Calculated properties

Formula	Symmetry	Method	Result
Cs3Bi7Se12	Cm	r²SCAN+rVV10	splitting of the top two valence bands 0.42 eV
monoclinic C14H8Br2F2O2	P21/c	r²SCAN+rVV10 shifted to the HSE06 gap	refractive index n at 3° from [100] (λ = 589 nm) 1.65; refractive index at 589 nm for light polarized along b 1.85; RI at 589 nm (close to the ab-plane normal) 1.97